{"compound": "Y2O2Se", "space_group": "P-3m1", "system": "on the lattice of La2O2Se", "method": "DFT-PBEsol", "remark": "without LO-TO splitting", "ω_max(Γ) [cm^-1]": 409}
{"compound": "CeZnCuO4", "space_group": "I4mm", "method": "SevenNet-0 (machine-learned potential)", "remark": "without LO-TO splitting", "ω_max(Γ) [cm^-1]": 488}
{"compound": "TiPtSi", "space_group": "F222", "method": "SevenNet-l3i5 (machine-learned potential)", "remark": "without LO-TO splitting", "ω_max(Γ) [cm^-1]": 311}
{"compound": "La3Pd3As4", "space_group": "I-43d", "method": "MACE-MPA-0 (machine-learned potential)", "remark": "without LO-TO splitting", "ω_max(Γ) [cm^-1]": 160}